Calculated properties

| formula | case | method | remark | result |
|---|---|---|---|---|
| Ge<sub>2</sub>SeTe | two-dimensional crystal, strained +3% along both in-plane axes | DFT-LDA | - | direction-averaged hole mass m<sub>h</sub> (harmonic mean) 0.142 mₑ; energy relative to the unstrained structure 15.54 meV atom⁻¹; average in-plane stress (tensile positive) 3.878 N/m |
| perovskite cesium cadmium fluoride | (001) in-plane biaxial strain of -2.4%, no out-of-plane cell relaxation | DFT (PBE) | doubtful | direction-averaged hole mass m<sub>h</sub> (harmonic mean) 0.996 mₑ |